Calculated properties

| Formula | Space group | Case | Theory | Remark | Mean Fermi speed [10⁵ m/s] |
|---|---|---|---|---|---|
| ZnBi2 | P6/mmm | - | r2SCAN+D3(BJ) | doubtful | 10.79 |
| NiAs-type ScTe | - | -0.8% axial strain in the [11-20] direction | MS1 | doubtful | 3.296 |
| Ag2Se | P-3m1, #164 | - | DFT-PBEsol | doubtful | 4.509 |
| Sc2ZrPd | P4/mmm, #123 | (001) plane strained biaxially by +1% | LAK | - | 3.108 |
| PdCd | Pm-3m | - | MS1 | doubtful | 7.884 |
| Ti3Sn | Pm-3m, #221 | - | DFT-r2SCAN | doubtful | 1.896 |
| Hf2GaC | R3m | at 4 GPa | DFT-HSE06 | - | 7.580 |
| Sr2CoGe | R3m | -2% uniaxial strain along [0001] | DFT-PBEsol | doubtful | 2.560 |